Computed values

F_Se + V_Se (same atomic plane) in a free-standing 2H-WSe₂ ML; HSE06 (remark: the same atoms are lower as another defect; a lower bound, as the guest's own compounds aren't counted; not checked against measurements); neutral dopant formation energy in W-rich conditions with F₂(g) as the F reference 0.67 eV; neutral dopant formation energy in Se-rich conditions with F₂(g) as the F reference 2.62 eV